Compound & Symmetry & System & Functional & Remark & Result \\
\hline
B5 P3 Sb2 & R3m & - & PBEsol & - & cell volume per atom 14 A^3/atom \\
As1 Li3 & P6$_3$/mmc & keeping the Li$_3$Sb lattice & PBEsol & without LO-TO splitting & highest optical phonon frequency at Γ 382 cm⁻¹ \\